At the HISS level, In substituting for V in Hf2VTe6 (space group P-1) (1 in 4) shows a net spin moment of the cell of 5.346 μB and a largest spin moment on one atom of 2.211 μB.
At the HSE06 hybrid DFT level, Li$_9$NS$_3$ (space group Pm$\bar{3}$m) shows a calculated widest gap near the Fermi level of 3.507 eV and a calculated gap between filled and empty levels of 3.507 eV.
At the rev-vdW-DF2 level, PdSe$_6$WZr (space group Cm) shows a density of states within about 0.2 eV of the Fermi level of 0.243 states/eV per atom.
At the HSE06 hybrid DFT level, a Br substitutional on Te (Br$_{Te}$) (site 2 of 2) in In$_4$SbTe$_3$ (space group I4/mmm) (1-in-12 replacement) shows a density of states within about 0.4 eV of the Fermi level of 0.318 states/eV per atom.
At the PBEsol+DMFT level, Cd substituting for Mn in MnAuSe4 (space group P2/m) (25% Cd) shows a largest lasting moment of a d shell in the paramagnet of 2.740 μB and a largest instantaneous moment of a d shell of 3.064 μB.
At the DFT (PBEsol) level, Sr substituting for Zr in BaZrO3 (space group I4/mcm) (1 in 8) shows a net spin moment of the cell of 2 μB and a largest spin moment on one atom of 0.203 μB.
At the v2-sregTM level, a neutral Sc-on-Co antisite in Sc2CoSnO6 (space group R3) (40-atom cell) shows a net spin moment of the cell of 7.996 μB and a largest spin moment on one atom of 2.426 μB.
According to HSE06 hybrid DFT, the (11-20) surface of HfNb2VN4 (space group P3m1) (4.4 Å film) has a calculated band gap of 0.0 eV.
According to DFT (PBEsol), the (110) face of Heusler Au$_2$GdIn (9.8 Å thin film) has a work function of 3.8 eV.
According to DFT (PBEsol), the (100) face of Au$_2$Pd$_6$Zr (space group C2/m) (4.2 Å thin film) has a density of states within about 0.2 eV of the Fermi level of 1.091 states/eV per atom.
At the BEEF-vdW level, a neutral vacancy on the Al sublattice (V$_{Al}$) (site 5 of 5) in Al$_5$As$_5$GaSb (space group Pm) (48-atom supercell, elemental reference states) shows a formation energy of 3.2 eV.
At the DFT-LDA level, an Ir substitutional on Ca (Ir$_{Ca}$) (10-fold site) in Ca$_3$OSi (space group Imma) (1-in-18 replacement) (remark: doubtful) shows a net spin moment of the cell of 0.002 μB and a largest spin moment on one atom of 0.000 μB.